First-principles data

1. Li3BaSr2P3 (space group R32): TPSS theoretical band gap 0.9 eV
2. orthorhombic K4Cu3Ag intermetallic (space group Pmm2): hybrid DFT (HSE06) theoretical band gap 0.0 eV
3. tetragonal Sr2MgAl intermetallic (space group P4mm): hybrid DFT (HSE06) theoretical band gap 0.0 eV
4. monoclinic Mg2C3 (magnesium carbide) (space group C2/m), +3% biaxial strain in the (100) plane: DFT (r2SCAN) theoretical band gap 1.2 eV